formula & space group & case & theory & remark & result \\
\hline
beta-Si3N4 & - & vacancy–O complex (V(Si)–O(i)), charge +3, spin 1/2, about C1 symmetry, nucleus: N with 1 N at 1.36 Å and 2 Si at 1.77 to 1.83 Å, 1.36 Å from the atom with the most spin & r²SCAN on HSE06 geometries & - & e²Qq/h (¹⁴N) 5.78 MHz; ∫(ρ↑ − ρ↓) dV over the atom's Voronoi cell 0.109 electrons \\
wurtzite AlN & P63mc & Al on N's site, charge +1, spin 3/2, about C3v symmetry, nucleus: N with 4 Al at 1.86 to 1.91 Å, 3.19 Å from the atom with the most spin, mean of 6 alike & PBEsol on HSE06 geometries & the sign means little, as η is near 1 & e²Qq/h (¹⁴N) -0.31 MHz \\
wurtzite GaN & P63mc & Al on Ga's site next to a vacancy of Ga, charge 0, spin 3/2, about Cs symmetry, nucleus: N with 1 Al at 1.87 Å and 2 Ga at 1.92 Å, 3.51 Å from the atom with the most spin & r²SCAN on HSE06 geometries & - & e²Qq/h (¹⁴N) 2.69 MHz; ∫(ρ↑ − ρ↓) dV over the atom's Voronoi cell 0.591 electrons \\
sinoite (Si2N2O) & - & vacancy–H complex (V(Si)–H(i)), charge -2, spin 1/2, about C1 symmetry, nucleus: N with 2 Si at 1.62 to 1.63 Å, 3.09 Å from the atom with the most spin & r²SCAN on HSE06 geometries & - & e²Qq/h (¹⁴N) -1.13 MHz; ∫(ρ↑ − ρ↓) dV over the atom's Voronoi cell 0.059 electrons \\